crystal & symmetry & case & method & remark & result \\
\hline
ordered TiW$_{0.5}$Mo$_{0.5}$Si$_{2}$ & Pmm2, orthorhombic & point defect $\mathrm{V_{Si}}^{×}$ (next to 2 Mo, 6 Si, 2 Ti and 2 W), simulation box of 32 atoms & PBEsol & - & avg. 1NN radial relaxation around the defect (+ outward, − inward) -0.068 Å; maximum host-atom displacement 0.251 Å \\
Pt$_{6}$STe$_{5}$ & Cm, monoclinic & (010)-oriented surface, 17.5 Å thin film & PBEsol & - & electronic density of states near the Fermi level (within about 0.2 eV) 0.439 states/eV per atom \\
ordered In$_{0.5}$Al$_{0.5}$N & - & thin film exposing the (010) face, slab thickness of about 12 Å, indexed in the ordered cell, In atoms nearest the surface replaced with Sc & r2SCAN & - & ionization potential (IP) 3.67 eV \\
ordered CdS$_{0.5}$Se$_{0.5}$ & R$\bar{3}$m, rhombohedral & - & revPBE & doubtful: it includes the strain energy of another functional's geometry & E$_{f}$ -0.44 eV per atom \\